{"formula": "L11 CuPt", "xc": "GGA-PBE", "volume [Å³ per atom]": 14}